Crystal & Symmetry & Case & Functional & Remark & Result \\
\hline
MnFeNi₂ & I4̄m2 & -1.5% uniaxial strain along [100] & PET-OMat-S (machine-learned potential) & not the ground state & E(ε) − E(0) 1.051 meV per atom; axial stress under uniaxial loading (tensile positive) -1.875 GPa \\
In₆P₅As & Cm & - & MACE-MPA-0 (machine-learned potential) & - & shear modulus (VRH average) 17.82 GPa; Hill-averaged Young's modulus 48.08 GPa \\
PtReS₃Se & P3m1 & - & LDA & - & net magnetization 0.0 μB per atom \\
LaTiNO₂ & Pmma & - & MS2 & doubtful: it includes the strain energy of another functional's geometry & formation enthalpy -2.9 eV atom⁻¹ \\
HfTa2Nb2N5 & R-3m & - & r²SCAN & - & computed band gap 0.0 eV \\
In2Ga2AlN5 & I-4m2 & - & PBE & - & formation enthalpy -0.4 eV atom⁻¹ \\
HgZnS₂ & P6₃mc & - & r²SCAN & - & volume per atom 23 Å³/atom \\
Mg₂GeSiO₆ & R3 & -3.6% biaxial strain in the (0001) plane & PBEsol & - & electron effective mass 0.42 m_0 \\